Computed values

We ran GFN1-xTB (tight binding) on Nb₂Se₃ (P2₁/m) (+4.5% [001]/[010] shear strain) and found that its density of states within about 0.2 eV of the Fermi level is 0.991 states/eV per atom, its energy relative to the unstrained cell is 3.914 meV/atom and its shear stress is 1.528 GPa.

We ran optB86b-vdW on Mo₄Cr₂Nb₃ (P3̄m1) (fixed Nb₃W₂Mo₄ cell) (remark: doubtful) and found that its density of states within about 0.2 eV of the Fermi level is 0.685 states/eV per atom.

When Ti3Rh2Cu2Al (Pmm2) (+2.4% biaxial strain in the (001) plane) is calculated with BLYP, the density of states within about 0.2 eV of the Fermi level is 0.991 states/eV per atom, the energy relative to the unstrained cell is 1.922 meV/atom and the mean in-plane stress, positive in tension is 0.941 GPa.

When Al₅Rh₂Ti (Cm) (uniaxial strain ∥ [001]: +1.6%) is calculated with HSE03+SOC, the density of states within about 0.2 eV of the Fermi level is 0.401 states/eV per atom.

When PtCoGeSi₃ (R3m) is calculated with DFT-LDA, the density of states within about 0.2 eV of the Fermi level is 0.227 states/eV per atom.

We ran GAM on ZnAu₄Hf (C2/m) and found that its density of states within about 0.2 eV of the Fermi level is 0.344 states/eV per atom.

When Pt₃Fe₅ (P4/mmm) is calculated with WC, the density of states within about 0.2 eV of the Fermi level is 1.048 states/eV per atom, the spin polarisation near the Fermi level is -44.98 % and the largest spin moment on one atom is 2.737 μB.

When MgCu2Zn6 (C2/m) is calculated with r2SCAN+SOC, the density of states within about 0.2 eV of the Fermi level is 0.222 states/eV per atom.